Calculated properties

| Crystal | Space group | Method | AFQMC correction to the cohesive energy [eV atom⁻¹] |
|---|---|---|---|
| orthorhombic potassium copper hydride KCuH2 | Immm, orthorhombic | AFQMC on cohesion (against r²SCAN) | -0.09 |
| trigonal B2BaO8Si2 | P-3, trigonal | AFQMC on cohesion (against r²SCAN) | -0.04 |
| monoclinic C3Ca3S | Cm, monoclinic | AFQMC on cohesion (against r²SCAN) | -0.19 |
| half-Heusler LiNZn | - | AFQMC on cohesion (against r²SCAN) | 0.02 |
| monoclinic lithium beryllium nitride LiBeN | P21/c, monoclinic | AFQMC on cohesion (against r²SCAN+rVV10) | -0.13 |
| gamma-BeLi2O4Si | - | AFQMC on cohesion (against r²SCAN) | 0.00 |
| cubic lithium barium fluoride LiBaF3 | Pm-3m, cubic | AFQMC on cohesion (against r²SCAN) | -0.02 |
| orthorhombic cesium copper oxide CsCuO | Cmcm, orthorhombic | AFQMC on cohesion (against r²SCAN) | -0.08 |
| tetragonal Cu3PS4 | I-42m, tetragonal | AFQMC on cohesion (against r²SCAN+rVV10) | -0.19 |
| wurtzite CuH | - | AFQMC on cohesion (against r²SCAN) | -0.07 |
| matlockite-type BrFPb | - | AFQMC on cohesion (against r²SCAN) | 0.16 |
| orthorhombic BO4P | C2221, orthorhombic | AFQMC on cohesion (against r²SCAN) | -0.05 |
| hexagonal potassium tin arsenide KSnAs | P63mc, hexagonal | AFQMC on cohesion (against r²SCAN+rVV10) | -0.10 |
| cubic rubidium potassium arsenide RbK2As | Fm-3m, cubic | AFQMC on cohesion (against r²SCAN) | 0.00 |
| α-KHF2 | I4/mcm | AFQMC on cohesion (against r²SCAN) | 0.00 |
| PbCdF6 | R-3 | AFQMC on cohesion (against r²SCAN) | 0.03 |
| cubic antiperovskite ClK3O | - | AFQMC on cohesion (against r²SCAN) | 0.01 |
| Na3OCl | Pm-3m | AFQMC on cohesion (against r²SCAN) | 0.05 |
| tetragonal zinc arsenide ZnAs2 | I4122, tetragonal | AFQMC on cohesion (against r²SCAN) | -0.04 |
| antifluorite Be2C | - | AFQMC on cohesion (against r²SCAN+rVV10) | -0.28 |
| anti-Ruddlesden–Popper Ca4As2O | I4/mmm | AFQMC on cohesion (against r²SCAN) | -0.22 |